low-density amorphous InGaZnO4 (4.75 g/cm³), O atom (bonded to 1 In, 1 Ga and 1 Zn; to 1 In, 1 Ga and 2 Zn without the defect; 2.56 Å from the defect) at an O vacancy (charge 0; the missing O was bonded to 1 In, 1 Ga and 1 Zn; nearest metals In at 1.6 Å, Ga at 1.7 Å, Zn at 1.8 Å, In at 3.7 Å and Zn at 4.0 Å) | HSE06 on r²SCAN geometries (remark: such values missed their lab check; a learned potential made the glass; the sign means little, as η is near 1) | nuclear quadrupole coupling constant C_Q of ¹⁷O -4.89 MHz